Simulation summary

r²SCAN predicts that Ca₂Ni₁₂As₇ [P-6] has a v_F of 2.14 10⁵ m/s. r²SCAN gives NiAs-type TiSb a v_F of 2.15 10⁵ m/s, a plasma frequency ω_p along a of 1.65 eV, an ω_p,b of 1.65 eV and an unscreened plasma frequency along c of 2.79 eV. r²SCAN gives Ho₂Rh₁₂As₇ [P-3] a v_F of 2.16 10⁵ m/s.